DFT results

We ran PBEsol on HSE06 geometries on an interstitial Rh atom (Rh_i) in monoclinic hafnium(IV) oxide (charge +2, spin 1/2, about Ci symmetry, nucleus: Hf with 7 O at 2.02 to 2.29 Å, 4.72 Å from the atom with the most spin, mean of 2 alike) (remark: hardly checked against measurements for such a metal; the isotropic part lacks core polarization) and found that its isotropic ¹⁷⁷Hf hyperfine coupling a is 6.53 MHz and its axial ¹⁷⁷Hf hyperfine coupling b (A∥ = a + 2b) is 1.75 MHz.